With r2SCAN+rVV10 on rev-vdW-DF2 geometries, we obtain for an ordered monolayer of the phosphonic acid C10H6F17O3P (R-PO(OH)2 → RPO3H* + ½ H2, R = 1H,1H,2H,2H-perfluorodecyl) on clean Rh(111) single-crystal surface (2.3 molecules per nm², 1 per cell) (remark: this kind of calculation missed its lab check; such changes were mostly too negative) a WF shift vs. uncoated substrate of -0.47 eV.

Calculations on an ordered monolayer of the alkyne C20H38 (R-C≡CH → RCC* + ½ H2, R = octadecyl) on clean RuAl(110) surface (3.19 molecules per nm², 2 per cell) with optB88-vdW on rev-vdW-DF2 geometries (remark: this kind of calculation missed its lab check; r2SCAN+rVV10's magnetism here may be an artefact; such changes were mostly too negative; noisy by about 0.05 eV) yield a WF shift vs. uncoated substrate of -1.08 eV.